B2 IrAl [Pm-3m], Ga substituting for Al, 1 in 16; r2SCAN (remark: doubtful); ΔE_sub: 1.27 eV
TiTaAlC [P-3m1], Si substituting for Al, 1 in 8; PBE (remark: doubtful); ΔE_sub: -0.13 eV
Al2AsSb [P-4m2], substitutional germanium on the arsenic site, substituted fraction x = 1/8; PBE+D3 (remark: doubtful: it includes the strain energy of another functional's geometry); ΔE_sub: 1.45 eV
CaCN2 [R-3m], substitutional gallium on the carbon site, substituted fraction x = 1/8; MACE-MPA-0 (machine-learned potential); ΔE_sub: 3.51 eV
Mo2SeTe3 [P3m1], substitutional arsenic on the tellurium site (site 1 of 3), substituted fraction x = 1/12; optB88-vdW (remark: doubtful: it includes the strain energy of another functional's geometry); ΔE_sub: 0.65 eV
PdGa5 [I4/mcm], substitutional nickel on the palladium site, substituted fraction x = 1/4; PW91 (remark: doubtful: it includes the strain energy of another functional's geometry); ΔE_sub: 0.42 eV
GaAlP2 [Pmc2_1], substitutional germanium on the phosphorus site (site 1 of 2), substituted fraction x = 1/16; PBEsol; ΔE_sub: 2.04 eV
TiSnS2Se2 [P3m1], substitutional tantalum on the titanium site, substituted fraction x = 1/4; optB86b-vdW (remark: doubtful: it includes the strain energy of another functional's geometry); ΔE_sub: 0.93 eV